When Ga4SnSe7 in Pc (on the r2SCAN+rVV10 structure) is calculated with B3LYP, the calculated direct band gap is 3.00 eV. When it is measured, the band gap is 2.55 eV (monoclinic, single crystal).